DFT results

[r²SCAN+rVV10] hydroxylated α-cristobalite SiO2(101) with 4.9 single silanols per nm², reaction O-Fe(iPr-amd)* + H2S → O-Fe(SH)* + HiPr-amd (co-reactant's ligand exchange; following O-H* + Fe(iPr-amd)2 → O-Fe(iPr-amd)* + HiPr-amd; the grafted Fe is bonded to one O and one OH of the surface; iPr-amd = N,N'-diisopropylacetamidinato), 1.63 nm² cell: QTAIM (Bader) charge of the reacting Fe atom at the transition state = 1.35 e, QTAIM (Bader) charge of the reacting S atom at the transition state = -0.22 e, QTAIM (Bader) charge of the reacting H atom at the transition state = 0.22 e